Simulation summary

formula & space group & system & theory & cell volume per atom [A^3/atom] \\
\hline
K4GaBr5 & I4 & +3% biaxial strain in the (001) plane & WC & 36.2 \\
MgPtNiAl & F$\bar{4}$3m, cubic & - & LAK & 14.0 \\
Ba$_{2}$YZrO$_{6}$ & C2/m, monoclinic & +1.2% (001) biaxial strain & GAM & 16.7 \\
HgCd$_{5}$S$_{4}$Te$_{2}$ & R3, rhombohedral & - & HSE06 hybrid DFT & 28.6 \\
Ga3AlPSb3 & Pmm2 & - & HSE06 hybrid DFT & 26.6 \\
MgP$_{2}$ & Pna2$_{1}$, orthorhombic & - & r2SCAN meta-GGA & 23.0 \\
MgSc$_{2}$Zr & P4mm, tetragonal & - & WC & 22.8 \\
Ga$_{2}$AlNP$_{2}$ & I$\bar{4}$m2, tetragonal & uniaxially strained by -3% along [001] & r²SCAN+rVV10 & 16.8 \\
Cr2Mn3Al & P4/mmm & -1.5% biaxial strain in the (001) plane & DFT (PBEsol) & 10.9 \\
BaLaNi$_{2}$P$_{2}$ & P$\bar{3}$m1, trigonal & - & HSE06 hybrid DFT & 20.5 \\
YBiV$_{2}$O$_{8}$ & I$\bar{4}$m2, tetragonal & - & PET-OMat-S (machine-learned potential) & 14.3 \\
ZnLa3O & Pm-3m & - & HSE12s & 25.6 \\
Cd$_{2}$Sn$_{2}$As$_{2}$BiSb & C2, monoclinic & uniaxially strained by -1.2% along [100] & DFT (PBEsol) & 31.4 \\
Sc$_{3}$AsSe$_{3}$Te$_{3}$ & R3m, rhombohedral & - & DFT-LDA & 25.0 \\
Hf$_{3}$Zr$_{2}$S$_{6}$Se$_{4}$ & P3m1, trigonal & - & r²SCAN+D3(BJ) & 23.6 \\
TiInSn & Cmcm, orthorhombic & - & DFT (PBEsol) & 20.2 \\